{"formula": "cubic GaP(110)/perovskite YScO3(100) interface", "xc": "r²SCAN+rVV10", "work of separation per unit area [J/m^2]": 1.41, "shortest nearest-neighbor distance across the interface [Å]": 1.93, "interface dipole Δ [eV]": 1.35}
{"formula": "N-terminated Ta2N(−12−11)/Os(0001) interface", "xc": "r²SCAN+rVV10", "interface separation energy [J/m^2]": 4.36, "W_ad (capped at 2γ_metal) [J/m^2]": 4.36, "contact angle [deg]": 78.7, "interfacial separation [Å]": 1.57}
{"formula": "tetragonal Ca2Ni6P5", "sg": "I4/mmm", "xc": "DFT (r2SCAN)", "mass of Mg taken up in step 1 relative to initial sample mass [%]": 4.1}
{"formula": "vertical SnSb2Te4/HfS2 heterostructure of monolayers", "xc": "r²SCAN+rVV10 with HSE06 band edges", "remark": "unreliable, as it has next to no gap", "conduction-band edge of SnSb2Te4 above that of HfS2 [eV]": 0.267}
{"formula": "α2-Ti3Al(0001)/trigonal BaMg2Sb2(0001) interface", "xc": "r²SCAN+rVV10", "shortest nearest-neighbor distance across the interface [Å]": 2.74, "interface dipole Δ [eV]": 1.26}
{"formula": "Nb2O5(100)/Au(001) interface", "xc": "r²SCAN+rVV10", "remark": "this method failed a lab check: a work of adhesion's change between two substrates", "interface separation energy [J/m^2]": 0.640, "W_ad (capped at 2γ_metal) [J/m^2]": 0.642, "contact angle [deg]": 123}
{"formula": "orthorhombic FeAl3Si2(001)/L-Mg2NF(001) contact", "xc": "r²SCAN+rVV10 with HSE06 band edges", "remark": "this method failed a lab check: a barrier's change between two metals on one substrate", "n-type Schottky barrier height [eV]": 0.500, "p-type Schottky barrier height [eV]": 3.17}
{"formula": "P63/mmc MoTe2(0001) on Immm Rb2PtS2(011)", "xc": "r²SCAN+rVV10 with HSE06 band edges", "valence-band edge of MoTe2 above that of Rb2PtS2 [eV]": -0.495, "conduction-band edge of MoTe2 above that of Rb2PtS2 [eV]": -1.70}
{"formula": "cubic LuPd(110)/tetragonal Ba2HfS4(001) interface", "xc": "r²SCAN+rVV10", "remark": "this method failed a lab check: work of separation", "work of separation per unit area [J/m^2]": 1.44}
{"formula": "Pm-3m TlBr(110) on Cmc21 Si2N2O(100)", "xc": "r²SCAN+rVV10 with HSE06 band edges", "valence-band edge of TlBr above that of Si2N2O [eV]": 1.12, "conduction-band edge of TlBr above that of Si2N2O [eV]": -3.68}
{"formula": "cubic YMg(100)/rhombohedral Sb2Te3(0001) interface, coincidence cell 2", "xc": "r²SCAN+rVV10", "remark": "this method failed a lab check: work of separation", "work of separation per unit area [J/m^2]": 2.82}
{"formula": "cubic Mg2Ge(110)/cubic Ge(110) interface, coincidence cell 3", "xc": "r²SCAN+rVV10", "work of separation per unit area [J/m^2]": 1.57, "shortest nearest-neighbor distance across the interface [Å]": 2.47, "interface dipole Δ [eV]": -0.719}
{"formula": "P213 CoSi(100) on P42/mnm MnO2(100)", "xc": "r²SCAN+rVV10", "remark": "this method failed a lab check: work of separation", "work of separation per unit area [J/m^2]": 2.49}
{"formula": "BaCaI4", "sg": "P2/c", "xc": "r²SCAN+rVV10", "ΔH_f [eV atom⁻¹]": -1.93}
{"formula": "InSe(0001) (P63/mmc)/rhombohedral RbLaO2(10-11) interface", "xc": "r²SCAN+rVV10", "work of separation per unit area [J/m^2]": 0.211, "shortest nearest-neighbor distance across the interface [Å]": 3.22, "interface dipole Δ [eV]": 1.14}
{"formula": "Pm-3m KMgH3(110) on P42/mnm SnO2(100)", "xc": "r²SCAN+rVV10", "work of separation per unit area [J/m^2]": 1.80, "shortest nearest-neighbor distance across the interface [Å]": 1.79, "interface dipole Δ [eV]": -2.03}